First-principles data

Calculations on C10H8Br2CdCl2N2 [No. 14] with r2SCAN+rVV10 yield a carbon 2p occupation number per atom of 2.8, a DOS-weighted average of E − E_VBM over occupied C 2p states of -5.22 eV, a bromine 4p occupation number per atom of 5.7, a DOS-weighted average of E − E_VBM over occupied Br 4p states of -1.17 eV, a chlorine 3p occupation number per atom of 5.0 and a DOS-weighted average of E − E_VBM over occupied Cl 3p states of -3.24 eV.
With r2SCAN+U+rVV10, we obtain for CoMoPoO6 [No. 18] an oxygen 2p occupation number per atom of 4.9 and a DOS-weighted average of E − E_VBM over occupied O 2p states of -3.32 eV.
Calculations on Gd6Co2Ga [Immm] with DFT (r2SCAN) yield a gadolinium 5d occupation number per atom of 2.2, an occupied Gd 5d band centre relative to EF of -1.53 eV, a gadolinium 4f occupation number per atom of 7.0, an occupied Gd 4f band centre relative to EF of -5.35 eV, a cobalt 3d occupation number per atom of 7.8 and an occupied Co 3d band centre relative to EF of -2.02 eV.
With r2SCAN+U, we obtain for perovskite potassium copper trifluoride [No. 140] a potassium 3p occupation number per atom of 6.0, a DOS-weighted average of E − E_VBM over occupied K 3p states of -10.80 eV, a copper 3d occupation number per atom of 9.1, a DOS-weighted average of E − E_VBM over occupied Cu 3d states of -2.82 eV, a fluorine 2p occupation number per atom of 5.8 and a DOS-weighted average of E − E_VBM over occupied F 2p states of -2.81 eV.
Calculations on AgInO(SeO4) [No. 15] with DFT (r2SCAN) yield a selenium 4p occupation number per atom of 1.4, a DOS-weighted average of E − E_VBM over occupied Se 4p states of -7.20 eV, an oxygen 2p occupation number per atom of 4.9 and a DOS-weighted average of E − E_VBM over occupied O 2p states of -3.76 eV.
Calculations on double perovskite Ca2LuTaO6 with DFT (r2SCAN) yield an oxygen 2p occupation number per atom of 5.1 and a DOS-weighted average of E − E_VBM over occupied O 2p states of -1.89 eV.
Calculations on Pd8Sn2Sb [C2/m] with DFT (r2SCAN) yield a palladium 4d occupation number per atom of 9.4, an occupied Pd 4d band centre relative to EF of -2.90 eV, a tin 5s occupation number per atom of 1.4, an occupied Sn 5s band centre relative to EF of -8.12 eV, a tin 5p occupation number per atom of 2.5 and an occupied Sn 5p band centre relative to EF of -3.94 eV.
With DFT (r2SCAN), we obtain for Rb3TcN3 [P21/c] a rubidium 4p occupation number per atom of 6.0, a DOS-weighted average of E − E_VBM over occupied Rb 4p states of -12.12 eV, a technetium 4d occupation number per atom of 4.9, a DOS-weighted average of E − E_VBM over occupied Tc 4d states of -4.26 eV, a nitrogen 2p occupation number per atom of 4.2 and a DOS-weighted average of E − E_VBM over occupied N 2p states of -2.74 eV.
Calculations on Y4PtIn12 [No. 229] with DFT (r2SCAN) yield an yttrium 4d occupation number per atom of 2.2, an occupied Y 4d band centre relative to EF of -2.30 eV, a platinum 5d occupation number per atom of 9.0, an occupied Pt 5d band centre relative to EF of -3.88 eV, an indium 5s occupation number per atom of 1.1 and an occupied In 5s band centre relative to EF of -5.87 eV.
Calculations on NdMgNi4H4 [Pmn21] with DFT (r2SCAN) yield a neodymium 5d occupation number per atom of 2.6, an occupied Nd 5d band centre relative to EF of -3.51 eV, a nickel 3d occupation number per atom of 8.9, an occupied Ni 3d band centre relative to EF of -2.03 eV, a hydrogen 1s occupation number per atom of 1.3 and an occupied H 1s band centre relative to EF of -6.58 eV.
With DFT (r2SCAN), we obtain for LaAg6In6 [No. 71] a lanthanum 5d occupation number per atom of 2.4, an occupied La 5d band centre relative to EF of -2.07 eV, a lanthanum 4f occupation number per atom of 0.1, an occupied La 4f band centre relative to EF of -1.52 eV, a silver 4d occupation number per atom of 9.8 and an occupied Ag 4d band centre relative to EF of -5.23 eV.
Calculations on Sr2NiSi [No. 160] with r2SCAN+rVV10 yield a nickel 3d occupation number per atom of 9.0, an occupied Ni 3d band centre relative to EF of -1.79 eV, a silicon 3p occupation number per atom of 3.7 and an occupied Si 3p band centre relative to EF of -2.33 eV.
Calculations on AgMgCr2O8 [No. 12] with DFT (r2SCAN) yield a silver 4d occupation number per atom of 9.3, a DOS-weighted average of E − E_VBM over occupied Ag 4d states of -2.82 eV, a chromium 3d occupation number per atom of 3.9, a DOS-weighted average of E − E_VBM over occupied Cr 3d states of -4.29 eV, an oxygen 2p occupation number per atom of 4.7 and a DOS-weighted average of E − E_VBM over occupied O 2p states of -2.93 eV.
Calculations on C8H10BaN4O8 [P-1] with r2SCAN+rVV10 yield a barium 5p occupation number per atom of 6.0, a DOS-weighted average of E − E_VBM over occupied Ba 5p states of -10.94 eV, a carbon 2p occupation number per atom of 2.2, a DOS-weighted average of E − E_VBM over occupied C 2p states of -5.99 eV, an oxygen 2p occupation number per atom of 4.8 and a DOS-weighted average of E − E_VBM over occupied O 2p states of -3.73 eV.
Calculations on ZnSb2H4F16 [P-1] with r2SCAN+rVV10 yield a zinc 3d occupation number per atom of 10, a DOS-weighted average of E − E_VBM over occupied Zn 3d states of -2.26 eV, an antimony 5s occupation number per atom of 0.6, a DOS-weighted average of E − E_VBM over occupied Sb 5s states of -7.13 eV, an antimony 5p occupation number per atom of 0.8 and a DOS-weighted average of E − E_VBM over occupied Sb 5p states of -3.74 eV.
Calculations on SeF [No. 1] with r2SCAN+rVV10 yield a selenium 4p occupation number per atom of 3.3, a DOS-weighted average of E − E_VBM over occupied Se 4p states of -3.13 eV, a fluorine 2p occupation number per atom of 5.3 and a DOS-weighted average of E − E_VBM over occupied F 2p states of -5.16 eV.
With DFT (r2SCAN), we obtain for NiSiTe [No. 29] a tellurium 5p occupation number per atom of 4.2 and an occupied Te 5p band centre relative to EF of -3.64 eV.
Calculations on BaMgZn2Al [No. 107] with DFT (r2SCAN) yield a barium 5p occupation number per atom of 6.0, an occupied Ba 5p band centre relative to EF of -13.57 eV, a zinc 3d occupation number per atom of 10, an occupied Zn 3d band centre relative to EF of -7.35 eV, an aluminum 3p occupation number per atom of 3.4 and an occupied Al 3p band centre relative to EF of -2.00 eV.
Calculations on Ni5Cr(PO4)6 [R3] with r2SCAN+U yield an oxygen 2p occupation number per atom of 5.0 and a DOS-weighted average of E − E_VBM over occupied O 2p states of -3.21 eV.
Calculations on Fe(C3H6O)2(SCN)2 [No. 2] with r2SCAN+rVV10 yield a carbon 2p occupation number per atom of 2.6, a DOS-weighted average of E − E_VBM over occupied C 2p states of -6.57 eV, an oxygen 2p occupation number per atom of 4.6, a DOS-weighted average of E − E_VBM over occupied O 2p states of -6.05 eV, a sulfur 3p occupation number per atom of 4.3 and a DOS-weighted average of E − E_VBM over occupied S 3p states of -3.70 eV.
Calculations on LaFeSi2 [No. 63] with DFT (r2SCAN) yield a lanthanum 5d occupation number per atom of 2.4, an occupied La 5d band centre relative to EF of -2.67 eV, a lanthanum 4f occupation number per atom of 0.2, an occupied La 4f band centre relative to EF of -1.86 eV, an iron 3d occupation number per atom of 6.8 and an occupied Fe 3d band centre relative to EF of -2.33 eV.
With DFT (r2SCAN), we obtain for Au2Ga2Sn [No. 194] a gold 5d occupation number per atom of 9.5, an occupied Au 5d band centre relative to EF of -5.58 eV, a gallium 4s occupation number per atom of 1.3, an occupied Ga 4s band centre relative to EF of -6.35 eV, a gallium 4p occupation number per atom of 2.0 and an occupied Ga 4p band centre relative to EF of -4.02 eV.
Calculations on C8H7BrO2Ru [No. 2] with r2SCAN+rVV10 yield an oxygen 2p occupation number per atom of 4.4, a DOS-weighted average of E − E_VBM over occupied O 2p states of -6.40 eV, a bromine 4p occupation number per atom of 5.5 and a DOS-weighted average of E − E_VBM over occupied Br 4p states of -1.44 eV.
Calculations on BaSrCdBiSb [No. 36] with r2SCAN+rVV10 yield a barium 5p occupation number per atom of 6.0, a DOS-weighted average of E − E_VBM over occupied Ba 5p states of -13.54 eV, a cadmium 4d occupation number per atom of 10, a DOS-weighted average of E − E_VBM over occupied Cd 4d states of -8.89 eV, a bismuth 6s occupation number per atom of 1.8 and a DOS-weighted average of E − E_VBM over occupied Bi 6s states of -10.14 eV.